Calculated properties

Within PBEsol, MgZn2O3 (space group #156) is found to have an electron effective mass of 0.20 m0.
Within PBEsol, a free-standing 2D crystal of Sb2SeTe2 (-0.5% biaxial strain in its plane) (remark: doubtful) is found to have an IP of 5.4 eV.
Within GW (G0W0@PBE), tetragonal GeO2 (+1.6% uniaxial strain along [100], other dimensions held) is found to have a theoretical band gap of 2.9 eV. In experiments on unstrained GeO2 (rutile, P42/mnm), the band gap is 4.68 eV.
Within LDA, CoFe (space group #166) is found to have a D(E) averaged from about 0.2 eV below to about 0.2 eV above EF of 1.106 states/eV per atom, a ⟨vF⟩ of 2.912 10⁵ m/s, a spin polarization near the Fermi level of -70.90 % and a max. atomic spin moment ms of 2.594 Bohr magnetons. Measurements on Fe0.5Co0.5 (alloy) find an ordered moment of 2.9 μB (for Fe, neutron diffraction).
Within PET-OMat-S (machine-learned potential), B2 RuAl is found to have a longitudinal acoustic velocity (polycrystalline average) of 6.416 km s⁻¹, an isotropic aggregate VS of 3.497 km s⁻¹ and a θD from the mean sound velocity of 486.9 K.
ordered Sn0.5Si0.5O2 (space group #5) (-3% uniaxial strain along [001], other dimensions held) was studied in HSE06@PBE, where its theoretical band gap equals 4.7 eV.
Within PBEsol, CoNi3Si8 (space group #12) (+1.5% uniaxial strain along [010], other dimensions held) is found to have a D(E) averaged from about 0.4 eV below to about 0.4 eV above EF of 0.201 states/eV per atom, an E_strain of 2.299 meV atom⁻¹ and a uniaxial stress σ (positive in tension) of 3.969 GPa.
Within LDA, RuNiSnSi (space group #31) (+2.4% biaxial strain in the (100) plane) is found to have a D(E) averaged from about 0.2 eV below to about 0.2 eV above EF of 0.488 states/eV per atom.
Ca2GeO4 (space group P-3m1) was studied in PBE (remark: doubtful: it includes the strain energy of another functional's geometry), where its energy difference ΔE with respect to the P21/c phase equals 146.1 meV atom⁻¹.
Within MACE-MPA-0 (machine-learned potential), BaSrSb4O12 (space group P2/m) (-2.25% biaxial strain in the (001) plane, other dimensions held) is found to have an E_strain of 15.69 meV atom⁻¹ and an average in-plane normal stress (+ tensile, − compressive) of -7.404 GPa.
NbReS2Se2 (space group #8) was studied in rev-vdW-DF2, where its electron effective mass equals 0.64 m0.
Co4Zr4Ge7 (space group #139) was studied in PBE, where its a-axis lattice constant equals 13.27 Å and its c equals 5.245 Å. Experiment gives Co4Zr4Ge7 (I4/mmm) a = 13.228, c = 5.229 Å (V-phase).